Calculations on Cu on Zn's site in 10H-ZnS (space group P63mc) (site 2b at 1/3 2/3 0.4) with r²SCAN with HSE06 band edges yield an unpaired electron number in the q = 0 state of 1 and an unpaired electron number in the q = -1 state of 0.00. With r²SCAN with HSE06 band edges, we obtain for a native Ti interstitial in TiSnO<sub>4</sub> (space group Cm, No. 8) (remark: further charges may be stable) an unpaired electron number in the q = +4 state of 0.00, an unpaired electron number in the q = +3 state of 1 and an unpaired electron number in the q = +2 state of 0.00. With r²SCAN with HSE06 band edges, we obtain for Sn at the Ga position in α-gallium trifluoride an unpaired electron number in the q = +1 state of 0.00, an unpaired electron number in the q = 0 state of 1 and an unpaired electron number in the q = -1 state of 0.00. Calculations on Y vacancy in YP5 (space group P21/m) with r²SCAN with HSE06 band edges (remark: further charges may be stable) yield an unpaired electron number in the q = 0 state of 1 and an unpaired electron number in the q = -3 state of 0.00. With r²SCAN with HSE06 band edges, we obtain for Ni at the Ga position in 3C-gallium(III) phosphide (remark: further charges may be stable) an unpaired electron number in the q = 0 state of 3, an unpaired electron number in the q = -1 state of 2, an unpaired electron number in the q = -2 state of 1 and an unpaired electron number in the q = -3 state of 0.00. With r²SCAN with HSE06 band edges, we obtain for Ba at the K position in K<sub>5</sub>Y<sub>2</sub>Si<sub>4</sub>O<sub>13</sub>F (space group P2<sub>1</sub>/m, No. 11) (site multiplicity 2, Wyckoff letter e, coordinates 0.3 0.25 0.49) (remark: further charges may be stable) an unpaired electron number in the q = +1 state of 0.00 and an unpaired electron number in the q = 0 state of 1. With r²SCAN+rVV10 with HSE06 band edges, we obtain for Sn on Bi's site in BiF5 (space group I4/m) an unpaired electron number in the q = +1 state of 0.00, an unpaired electron number in the q = 0 state of 1 and an unpaired electron number in the q = -1 state of 0.00. With r²SCAN with HSE06 band edges, we obtain for an interstitial H atom in yttrium molybdate (Y<sub>2</sub>Mo<sub>3</sub>O<sub>12</sub>) (space group P-42<sub>1</sub>m, No. 113) (remark: further charges may be stable) an unpaired electron number in the q = +1 state of 0.00 and an unpaired electron number in the q = 0 state of 1.